- Ti2LiAl3 (Cmmm), on the lattice of Ti2ZnAl3: DFT-PBEsol computed band gap 0.00 eV
- Cu3Au-type Pt3Sn, +2% biaxial strain in the (001) plane: r2SCAN+SOC computed band gap 0.00 eV
- tetragonal VNO5 (P4/nmm): PBEsol+U+D3(BJ)-ATM computed band gap 1.37 eV
- MgZnSe2 (P3m1), -3% uniaxial strain along [0001], other dimensions held: B1WC computed band gap 2.62 eV
- tetragonal Sc4Ta4Sn3Ge (I4mm): r2SCAN+SOC computed band gap 0.00 eV
- orthorhombic Cu2ZnSiSe2Te2 (Fmm2), -1% uniaxial strain along [001]: SCAN computed band gap 0.28 eV
- rock-salt CsBr (Fm-3m): WC computed band gap 4.34 eV [measured: CsBr (Pm-3m): band gap 7.3 eV]
- hexagonal Nd2Ni2GeSi (P-6m2): PBEsol+U computed band gap 0.00 eV
- monoclinic Na2LaScSeS3 (Pm), -1% biaxial strain in the (010) plane: DFT-PBEsol computed band gap 1.78 eV
- rhombohedral TlPF6 (R-3m): GW (G0W0@r2SCAN) computed band gap 10.10 eV
- MgZr3N (Pmmm), at 4 GPa: DFT-r2SCAN computed band gap 0.00 eV
- tetragonal YZr2Rh (P4mm): HISS+SOC (remark: doubtful: it relaxed to a cell whose proportions differ from the given one's by over 8%) computed band gap 0.00 eV